Compound  Case  Functional  Remark  Result
HfO2/SiO2 on Si(001) (model 2)  O atom (bonded to 4 Hf at 2.13 to 2.44 Å; 0.8 Å into the amorphous HfO2 from the SiO2/HfO2 interface nearest the channel's upper face) in a stack  PBEsol ΔSCF on HSE06 geometries  atoms' shifts narrowly missed their lab check; one small model of the interface; a final state kept from drawing electrons into an empty level; includes this model's interface dipole  ΔEB(O 1s) relative to the average inside the amorphous SiO2 on the upper channel face -0.96 eV; initial-state contribution to the O 1s core-level shift relative to the mean line position inside the amorphous SiO2 on the upper face of the channel 0.28 eV; screening contribution to the O 1s binding-energy shift, referenced to the average inside the amorphous SiO2 on top of the channel -1.24 eV
monoclinic (P21/c) ZrO2 with Si on 6.25% of the cation sites  clamped to the polar phase's (111) plane at +1% biaxial strain, in its own lowest orientation, one quasi-random Zr30Si2O64 cell  r²SCAN+rVV10  the monoclinic phase is strongly distorted  density (ρ) 5.513 g/cm^3; effective IR-active phonon frequency 263 cm⁻¹
amorphous InGaZnO4 (a-InGaZnO4)  O atom (neighbours Ga at 1.91 Å (which has 5 O), Zn at 1.99 Å (4 O), In at 2.01 Å (5 O)), defect-free, quenched sample 2, 1 eV broadening, energy scale calibrated to ZnO's measured peak  r²SCAN with a full core hole  not checked against measurements; a learned potential made the glass  X-ray absorption cross-section σ at O K-edge peak 1 of 3 1.05 Mb; X-ray absorption cross-section σ at the 2nd of 3 O K-edge peaks 0.44 Mb; O K-edge absorption cross section at the 3rd of 3 peaks 0.44 Mb
C2H5* + O* → C2H4* + OH* step on the (111) surface of Rh  -  RPBE//rev-vdW-DF2  -  reaction barrier referenced to the separately adsorbed reactants 1.26 eV
Si(100)-(2×1), with one H on each dimer atom  reaction Si-H* + SiMe3(NMe2) → Si-SiMe3* + HNMe2 (ligand exchange on a hydrogen-ended surface), 1.18 nm² cell  ωB97M-V//r²SCAN+rVV10 with a CCSD(T) cluster correction  not checked against measurements  activation barrier from the adsorbed state 1.27 eV; saddle-point energy relative to the separated reactants 0.77 eV; reverse activation energy from the adsorbed products 1.04 eV; overall activation energy, largest rise from any state to a later one, with desorption included 1.27 eV
reorganized form of the bare monoclinic HfO2 (001) facet after removal of 5.7 O/nm² and addition of 2 F in place of each  1.05 nm² cell  rev-vdW-DF2//r²SCAN+rVV10  -  change in the vacuum level from the unmodified surface, with potentials aligned deep in the slab 0.65 eV
B1-SrO/B1-BaO (110) superlattice  3 and 1 cation planes in turn, stress-free, space group Pmmm, pseudocubic axes a ≤ b  r²SCAN+rVV10  this method missed its lab check  a-axis soft-mode frequency 68 cm⁻¹; soft-mode wavenumber along b 68 cm⁻¹; polar soft-mode frequency ωSM along c 154 cm⁻¹; relative contribution of the soft mode to the lattice dielectric constant along a 0.22; soft-mode fraction of the ionic dielectric tensor component ε_ion,bb 0.22; relative contribution of the soft mode to the lattice dielectric constant along c 0.65
NH2 on Al/Rh-terminated RhAl(110)  -  rev-vdW-DF2  -  Bader charge on the adsorbate (net) -0.63 e; ΔΦ upon adsorption (1 adsorbate per 1.01 nm²) -0.42 eV; maximum harmonic vibrational wavenumber of the adsorbate 3442 cm⁻¹
dissociation step Mo(HCl)NCl3(ad) → MoNCl3(ad) + HCl(ad) on β-Mo2N(001) with mixed Mo/N termination  -  harmonic transition-state theory on rev-vdW-DF2  this method missed its lab check on barriers; only an estimate, as no saddle converged  decadic logarithm of the forward rate coefficient in s⁻¹ at 200 °C 10.5; decadic logarithm of the forward rate coefficient in s⁻¹ at 300 °C 10.9; decadic logarithm of the forward rate coefficient in s⁻¹ at 400 °C 11.2; lg(k_rev/s⁻¹) at 300 °C, site-normalised, unit coverages 7.2
the gas-phase protolysis HfF4 + N2H4 → Hf(NH2NH)F3 + HF  -  collision-limit rate theory on PW6B95-D3(BJ)//ωB97X-D3(BJ)  the same calculation in ωB97M-V missed its lab check on rates; no saddle was found, and the real rate may be far lower; a second search found a slower path, over a saddle  log10 of an upper limit on the rate constant (cm³ molecule⁻¹ s⁻¹) at 100 °C in the high-pressure limit -17.8; log10 of an upper limit on the rate constant (cm³ molecule⁻¹ s⁻¹) at 200 °C in the high-pressure limit -16.1; log10 of an upper limit on the rate constant (cm³ molecule⁻¹ s⁻¹) at 300 °C in the high-pressure limit -14.9; log10 of an upper limit on the rate constant (cm³ molecule⁻¹ s⁻¹) at 400 °C in the high-pressure limit -14.0
free pair of neutral calcium and chromium atoms  lowest electronic state found  scalar-relativistic r²SCAN  -  energy separation of the two lowest-lying electronic configurations found at an internuclear distance of 0.9 Å 0.21 eV; energy separation of the two lowest-lying electronic configurations found at an internuclear distance of 1 Å 0.04 eV; energy separation of the two lowest-lying electronic configurations found at an internuclear distance of 1.1 Å 0.42 eV; energy separation of the two lowest-lying electronic configurations found at an internuclear distance of 1.2 Å 0.68 eV; energy separation of the two lowest-lying electronic configurations found at an internuclear distance of 1.3 Å 0.75 eV; energy separation of the two lowest-lying electronic configurations found at an internuclear distance of 1.4 Å 0.65 eV
amorphous TiO2 film surface with an areal OH density of 4.1/nm²  reaction Ru(acac)3 → Ru(acac)2* + acac* (Ru(acac)3 = tris(acetylacetonato)ruthenium), 1.46 nm² cell  HSE06-D3(BJ)//r²SCAN+rVV10  r2SCAN+rVV10 missed its lab check on barriers; one patch of a glass that a learned potential made  ETS − E(separated reactants) -0.17 eV
H atom transfer from adsorbed CH3C(CH3)NH to the Si-terminated Mo3Si(110) surface, leaving CH3C(CH3)N*  -  harmonic transition-state theory on RPBE//rev-vdW-DF2  -  decadic logarithm of the forward rate coefficient in s⁻¹ at 200 °C 5.9; decadic logarithm of the forward rate coefficient in s⁻¹ at 300 °C 7.5; decadic logarithm of the forward rate coefficient in s⁻¹ at 400 °C 8.6; lg(k_rev/s⁻¹) at 300 °C, site-normalised, unit coverages 3.7; log₁₀ of the surface reaction probability per collision from the gas phase at 300 °C -9.4
the reaction Si(CH3)(N(C(CH3)(NCH3))(CH3))* → SiN(C(CH3)(NCH3))(CH3)* + CH3* on Cu(111)  -  RPBE//rev-vdW-DF2  -  Ea from the adsorbed reactant 1.29 eV
oxygen vacancy in amorphous In–Ga–Zn–O (In:Ga:Zn = 5:1:6)  mean over samples, Fermi level at the conduction band minimum, against ½O2  HSE06  a learned potential made the glass; not checked against measurements  E_form,min + E_mig (long-range), charge +2 2.94 eV
reaction MoO2ClBr(g) → MoO2Cl(g) + Br(g)  -  B2GP-PLYP-D3(BJ)//ωB97X-D3(BJ)  not checked against measurements  bond dissociation energy (BDE) at 0 K 3.80 eV
amorphous phase of In-Ga-Zn-O with 1:2:1 cation stoichiometry  In atom (bonded to 5 O; to 6 O without the defect; 2.79 Å from the defect) at interstitial H (charge -1; as a hydroxyl; nearest metals Ga at 2.3 Å, In at 2.5 Å, Ga at 2.6 Å, In at 2.8 Å and Ga at 2.9 Å)  LAK on r²SCAN geometries  such values missed their lab check, which had only other elements; a learned potential made the glass; it may ionize in a larger cell; metals trap two of the electrons, and in HSE06 such forms are almost never as stable as charge +1; includes a lasting rearrangement of the glass  ¹¹⁵In nuclear quadrupole coupling constant (C_Q) 214 MHz
AlH(CH3)I* → AlH(CH3)* + I* on the Al-terminated θ-CuAl2(001) surface  -  harmonic transition-state theory on rev-vdW-DF2  this method missed its lab check on barriers; an earlier saddle may be higher  decadic logarithm of the forward rate coefficient in s⁻¹ at 200 °C 10.9; decadic logarithm of the forward rate coefficient in s⁻¹ at 300 °C 11.2; decadic logarithm of the forward rate coefficient in s⁻¹ at 400 °C 11.3; lg(k_rev/s⁻¹) at 300 °C, site-normalised, unit coverages 11.7; log₁₀ of the surface reaction probability per collision from the gas phase at 300 °C 0.0
sphalerite zinc telluride  Hf dopant on a Zn site (Hf_Zn)  r²SCAN+rVV10 with HSE06 band edges  a charge may not be stable  lowest stable charge state q -2 e
bulk Si (Fd-3m) containing Te_Si defects at a site fraction of 1.56% (7.7×10²⁰ cm⁻³)  periodic array of neutral dopants, at the undoped r2SCAN lattice, no spin-orbit coupling  HSE06 on r²SCAN geometries  not checked against measurements  ΔE_VBM (doped minus undoped, host cores aligned) -0.081 eV; valence-band-edge spectral weight after doping 98 %; fraction of the valence band edge state on tellurium 2.8 %; shift of the conduction band minimum on doping, referenced to the host atomic cores -0.214 eV; CBM spectral weight 77 %; proportion of the CBM wavefunction residing on Te 9.8 %
gas-phase reaction InCl2(OEt) → InCl2 + OEt  -  r²SCAN-D4//PBE0-D3(BJ)  not checked against measurements  BDE at 298 K 260.5 kJ mol⁻¹
amorphous phase of In-Ga-Zn-O with 4:2:3 cation stoichiometry  Ga atom (bonded to 4 O; 3.86 Å from the defect) at an O vacancy (charge +2; the missing O was bonded to 3 In; nearest metals In at 2.3 Å, In at 2.4 Å, In at 2.7 Å, Ga at 3.0 Å and Zn at 3.1 Å)  r2SCAN  not checked against measurements; a learned potential made the glass; includes a lasting rearrangement of the glass; without the cell's charged background, about 0.2 eV higher per unit of positive charge; with the core hole its sign may differ  initial-state Ga 1s core-level binding energy shift relative to the Ga average in the defect-free film 0.54 eV; initial-state Ga 1s core-level binding energy shift relative to the same atom in the defect-free structure 0.44 eV
antipolar orthorhombic (Pbca) HfO2 with La on 6.25% of the cation sites and Mo on 3.12% of the cation sites  stress-free, one quasi-random Hf29La2MoO64 cell  PBEsol  not checked against measurements  energy referenced to the polar Pca21 structure -15.4 meV per formula unit
gas-phase reaction SiH2(NEt2)2 + NH3 → SiH(NH2)(NEt2)2 + H2  -  transition-state theory on ωB97M-V//PBE0-D3(BJ)  not checked against measurements; the barrier from the reactants' complex may be much higher  log10 of the pseudo-first-order rate constant in s⁻¹ at 100 Pa of co-reactant and 200 °C -14.4; log10 of the pseudo-first-order rate constant in s⁻¹ at 100 Pa of co-reactant and 300 °C -11.7; log10 of the pseudo-first-order rate constant in s⁻¹ at 100 Pa of co-reactant and 400 °C -9.7